DFT results

According to PET-OMAD-S (machine-learned potential), silicon in Ia-3 (uniaxial [110] strain of +1.5%) has an energy relative to the unstrained cell of 1.191 meV/atom and a uniaxial stress, positive in tension of 1.442 GPa. According to PBEsol, germanium disulfide in I-42d ((100) in-plane biaxial strain of +2%, no out-of-plane cell relaxation) has an energy relative to the unstrained cell of 2.610 meV/atom and a mean in-plane stress, positive in tension of 1.171 GPa. According to r2SCAN, Ga2CdAu2La in P-3m1 (uniaxial [0001] strain of -1.5%) (remark: doubtful) has an energy relative to the unstrained cell of 1.121 meV/atom. According to PET-OMAD-S (machine-learned potential), a nanosheet of zinc chloride (+1.5% in-plane biaxial strain) has an energy relative to the unstrained cell of 2.771 meV/atom and a mean in-plane stress, positive in tension of 0.813 N/m.